DFT results

DFT-r2SCAN gives V3Ni2 in C2/c an average distance from the Ni site to its 12 nearest neighbors of 2.567 angstrom.

PET-OMAD-S (machine-learned potential) predicts that In3Ga2PAs4 in Cm has a formation energy from the elements of -0.24 eV/atom.

r2SCAN+rVV10 predicts that γ-TiAl in P4/mmm has an atomic volume of 16.0 Å³/atom.

DFT-PBEsol gives Ba2DyBiO6 in Fm-3m (pressure: 2 GPa) (remark: doubtful: the average over energy may be far from the value at the Fermi level itself, and can even change the other way) a N(E) within ~0.2 eV of EF of 0.345 states/eV per atom.

DFT-r2SCAN gives Lu2Bi4O9 in C2/m an average distance from the Lu site to its 8 nearest neighbors of 2.377 angstrom.

DFT-r2SCAN predicts that CuZrPO5 in C2/c has a formation energy from the elements of -2.57 eV/atom.

DFT-r2SCAN gives Pt5Cu in P-62m a N(E) within ~0.2 eV of EF of 1.556 states/eV per atom.

PET-MAD-S 1.6 (machine-learned potential) gives Li2Ga2Se3S in Fmm2 (remark: without LO-TO splitting) a highest Γ-point phonon frequency of 360 cm-1.

DFT-PBEsol predicts that Sr4SeTe3 in Cmmm has a modulus of rigidity (Hill average) of 23.28 GPa, a Young's modulus (Voigt–Reuss–Hill average) of 57.90 GPa, a Voigt-Reuss-Hill Poisson ratio ν_VRH of 0.243, an isotropic aggregate VP of 3.752 km/s and an aggregate shear-wave velocity VS of 2.185 km/s.

M11 gives MgSrO4 in C2/m (pressure: 12 GPa) a calculated bandgap of 10.12 eV.

DFT-r2SCAN gives Na5CuN2 in I4/mmm (+1% uniaxial strain along [001]) a N(E) within ~0.2 eV of EF of 0.382 states/eV per atom, an elastic strain energy of 0.821 meV per atom and an axial stress under uniaxial loading (tensile positive) of 1.109 GPa.

DFT-HSE06 predicts that a nanosheet of ScSb3Se4Te2 (uniaxial strain of +3% in the sheet plane, transverse to the shortest primitive vector, no Poisson relaxation) has a calculated bandgap of 1.33 eV.

PET-OMat-S (machine-learned potential) gives ScNbMnFe in F-43m an isotropic aggregate VP of 5.788 km/s, an aggregate shear-wave velocity VS of 2.941 km/s and a ΘD (elastic) of 400.8 K.

DFT-PBEsol predicts that Sr4Ir4Ga2SnGe in I4mm has a N(E) within ~0.4 eV of EF of 0.490 states/eV per atom.

DFT-r2SCAN gives BaCdAsF in P4/nmm (+0.75% [001] uniaxial strain) a CBM effective mass of 0.26 m_e.

PET-OMat-S+D3(BJ) (machine-learned potential) gives Ca4As2ClI in R-3m a lowest zone-center optical phonon frequency (negative if imaginary) of 46.76 cm-1.

SevenNet-l3i5 (machine-learned potential) predicts that WCo4Cu in F-43m has a modulus of rigidity (Hill average) of 126.2 GPa, a Young's modulus (Voigt–Reuss–Hill average) of 331.9 GPa, a single-crystal elastic constant C11 of 434.4 GPa, a single-crystal elastic constant C12 of 230.3 GPa, a single-crystal elastic constant C44 of 145.6 GPa and a Voigt-Reuss-Hill Poisson ratio ν_VRH of 0.315.

DFT-PBEsol predicts that CsLaCdTe3 in Cmcm has a formation energy from the elements of -1.12 eV/atom.

TM predicts that C16H12N2O8PtS4 in P-1 has a CBM effective mass of 1.36 m_e.

DFT-r2SCAN predicts that Nb2TiN3 in Immm (-1.5% biaxial strain in the (100) plane) has an atomic volume of 10.1 Å³/atom.

DFT-HSE06 predicts that K2MnGeF6 in R-3 (↑↑↓) has a calculated bandgap of 4.36 eV.

LDA+SOC gives BaAuCdGe2 in I-4m2 a N(E) within ~0.2 eV of EF of 0.291 states/eV per atom.

DFT-r2SCAN gives C6H14AuN4O12 in P-1 a N(E) within ~0.4 eV of EF of 0.076 states/eV per atom.

PET-OMAD-S (machine-learned potential) predicts that Y2Pd3ZnSi4 in P-4m2 (biaxially strained by -2% in the (001) plane) has an atomic volume of 16.6 Å³/atom.

DFT (LDA) gives MgMn2O4 in Fd-3m (same cell size and shape as MgNi2O4) a N(E) within ~0.4 eV of EF of 0.602 states/eV per atom, a near-EF spin polarization of -78.43 % and a max. atomic spin moment ms of 1.933 μ_B.

SevenNet-l3i5 (machine-learned potential) gives Y4AuAsSe2 in P2/m a lowest zone-center optical phonon frequency (negative if imaginary) of 50.62 cm-1.

DFT (LDA) gives LiTiRhSn in F-43m (same cell size and shape as LiZrRhSn) a CBM effective mass of 0.92 m_e.

HSE06+D3 gives PSe2 in C2 an atomic volume of 27.6 Å³/atom.

DFT-HSE06 gives MnN in I4/mmm (+2% biaxial strain in the (001) plane, other dimensions held) a N(E) within ~0.4 eV of EF of 0.201 states/eV per atom and a max. atomic spin moment ms of 3.612 μ_B. Experimentally, unstrained MnN (θ, tetragonally distorted rocksalt, I4/mmm) has an ordered moment of 3.3 μB (for Mn, 298 K, neutron powder diffraction).

TASK predicts that MgCd3S4 in R3m has a calculated direct band gap of 2.982 eV.

DFT-r2SCAN predicts that Ga4Al2PSb5 in P3m1 has a calculated direct band gap of 0.179 eV.

DFT-HSE06 predicts that NbW3Ni4Ge4 in Pm has an atomic volume of 13.5 Å³/atom.